Within LAK on r2SCAN geometries, a Ga atom (neighbours O at 1.83, 1.88, 1.89 and 1.90 Å; nearest metal Zn at 2.94 Å; 2.71 Å from the defect) at interstitial H (charge 0; as H on metal; nearest metals Zn at 1.7 Å, Ga at 2.1 Å, Ga at 2.6 Å, Ga at 2.7 Å and Ga at 3.1 Å) in a-InGaZnO (In:Ga:Zn = 1:4:1) (remark: a learned potential made the glass; this form is never the stable one in HSE06) is found to have a s-orbital spin population in the atom's PAW sphere of -0.002 electrons, a l = 1 projected spin population in the atom's PAW augmentation sphere of -0.002 electrons and a net spin of d character in the atom's projector augmented-wave sphere of 0.000 electrons.
Within r2SCAN, an In atom (neighbours O at 2.05, 2.13, 2.14, 2.15 and 2.27 Å; nearest metal Ga at 2.99 Å; 3.97 Å from the defect) at an O vacancy holding one H (charge 0; as H on metal; the missing O was bonded to 2 In and 1 Zn; nearest metals In at 1.8 Å, In at 2.0 Å, In at 2.6 Å, Ga at 3.2 Å and Ga at 3.3 Å) in amorphous InGaZnO₄ cooled from the melt at 270 K/ps (remark: a learned potential made the glass; this form is never the stable one in HSE06) is found to have a s-orbital spin population in the atom's PAW sphere of 0.017 electrons, a l = 1 projected spin population in the atom's PAW augmentation sphere of 0.024 electrons and a net spin of d character in the atom's projector augmented-wave sphere of 0.012 electrons.